crystal  space group  case  method  remark  result
N2 adsorbed on bare Si(100), with buckled dimers (p(2×2))  -  coverage 0.85 per nm², intact  HSE06-D3//r2SCAN+rVV10  the same calculation in r2SCAN+rVV10 missed its lab check  adsorption energy (negative if bound) -0.13 eV
amorphous InGaZnO4 (cooled at 3 K/ps)  -  In atom (neighbours O at 2.03, 2.09, 2.20, 2.24 and 2.34 Å; nearest metal Zn at 2.88 Å; 2.65 Å from the defect) at interstitial H (charge +1; as a hydroxyl; nearest metals Zn at 2.5 Å, Zn at 2.6 Å, In at 2.7 Å, Zn at 2.9 Å and Zn at 3.0 Å)  HSE06 ΔSCF on r2SCAN geometries  not checked against measurements; a learned potential made the glass; without the cell's charged background, about 0.2 eV higher per unit of positive charge  core-level In 3d binding-energy shift (relative to its element's mean in the defect-free film) 0.69 eV
antipolar orthorhombic (Pbca) HfO2 with Sc on 6.25% of the cation sites and compensating vacancies on 1.56% of the O sites  -  clamped to the polar phase's (001) plane at -3% biaxial strain, in its own lowest orientation, one quasi-random Hf30Sc2O63 cell  r2SCAN meta-GGA  not checked against measurements  shortest edge of the pseudocubic cell 4.879 Å; middle edge of the pseudocubic cell 5.083 Å; longest edge of the pseudocubic cell 5.273 Å
gallium arsenide (GaAs)  F$\bar{4}$3m, No. 216  substitutional Te on the As site at the (111) intrinsic stacking fault, net charge +1 e  r2SCAN (VASP)  -  Bader charge of Te (on the site nearest the fault plane) -0.5 e; shortest Te-Ga distance (on the site nearest the fault plane) 2.689 Å; displacement of Te off its site (on the site nearest the fault plane) 0.00 Å; Bader charge of Te (far from the fault) -0.5 e; shortest Te-Ga distance (far from the fault) 2.685 Å; displacement of Te off its site (far from the fault) 0.00 Å
cyclo[C(CH$_{2}$CH$_{3}$)(SiI$_{2}$)CHCHCHCH]* → cyclo[C(CH$_{2}$CH$_{3}$)(SiI)CHCHCHCH]* + I* on δ-Ni$_{2}$Si(100) with Ni termination, lattice axes ordered b < a < c  -  -  rev-vdW-DF2  -  Si-I distance in the transition state (breaking bond) 3.18 Å; magnitude of the transition state's imaginary frequency (rigid slab) 33 cm-1; net Bader charge on the adsorbate in the transition state -0.10 e; zero-point correction to the forward barrier -0.01 eV
gas-phase dissociative electron attachment e⁻ + ZnEt(OSiMe3) → Zn(OSiMe3) + C2H5⁻  -  -  ωB97M-V//ωB97X-D3(BJ)  not checked against measurements  thermochemical threshold energy at 0 K 3.26 eV
the gas-phase dissociation Ru(EtCp)(dmpd) → Ru(EtCp) + dmpd  -  dmpd: 2,4-dimethylpentadienyl  r2SCAN-D4//ωB97X-D3(BJ)  not checked against measurements  bond dissociation energy at 0 K 5.10 eV
nickel monoaluminide (NiAl)  Pm$\bar{3}$m, No. 221  unsupported (111) film with a thickness of 3.06 nm, made, 37 atomic planes, top and bottom surfaces terminated by aluminum  r2SCAN meta-GGA  -  density of states at the Fermi level 0.467 states/(eV atom)
reaction SiCl(OH)$_{2}$(g) → Si(OH)$_{2}$(g) + Cl(g)  -  -  ωB97M-V//ωB97X-D3(BJ)  not checked against measurements  bond dissociation energy at 0 K 2.58 eV
gas-phase reaction SnMe3(NHtBu) → SnMe3(NH2) + Me2C=CH2  -  -  PBE0-D3(BJ)  not checked against measurements  activation enthalpy at 298 K (one step) 256.6 kJ/mol; activation entropy at 298 K and 1 bar (one step) 0 J/(mol K)
Be-Zr co-doped wurtzite AlN with 4.17% Be and 4.17% Zr on the cation sites  -  fully relaxed Al$_{44}$Be$_{2}$Zr$_{2}$N$_{48}$ supercell, one special quasi-random structure  r2SCAN+rVV10  -  volume per cation site 20.91 Å³; c/a ratio 1.594; mean internal parameter u 0.3827
monolayer MoS2, with one top S in 16 missing  -  etch step SOCl2(g) → Cl (on 3 Mo) + SOCl (near the surface, with no covalent bond to it) (SOCl2 breaking its S-Cl bond), lateral cell size: 1.40 nm²  r2SCAN+rVV10  the path was followed in a higher electronic state  change in the cell's outward dipole (with the products adsorbed, from the surface before the step) -0.10 e Å
In-Ga-Zn oxide (amorphous, 4:2:3 metal atomic ratio)  -  24 Zn atoms, sample 4, generated by quenching, no defect introduced  r2SCAN meta-GGA  not checked against measurements; a learned potential made the glass  standard deviation over atoms of the initial-state Zn 1s shift 0.25 eV; lowest initial-state Zn 1s binding-energy shift (relative to their mean) -0.62 eV; highest initial-state Zn 1s binding-energy shift (relative to their mean) 0.38 eV
gas-phase dissociation BH(NEt2)⁺ → BH + NEt2⁺ (rearranged)  -  -  ωB97M-V//ωB97X-D3(BJ)  not checked against measurements  dissociation energy at 0 K 3.69 eV
otherwise H-covered Ge(110)  -  reaction Sb(CH3)3(g) → Sb(CH3)2* + CH3* (dissociative adsorption) at two bonded surface atoms (bare Ge and bare Ge), 1.36 nm² cell  RPBE//r2SCAN+rVV10  not checked against measurements  adsorption energy before reaction (negative if bound) -0.14 eV; reaction energy (from the separated reactants to the product) -0.84 eV
gaseous CH3CF2CH3  -  name: 2,2-difluoropropane  ωB97X-D3(BJ)  -  Hirshfeld charge on each CH3 group 0.04 e; Hirshfeld charge on the C atom that bears no H 0.12 e; Hirshfeld charge on each F atom -0.10 e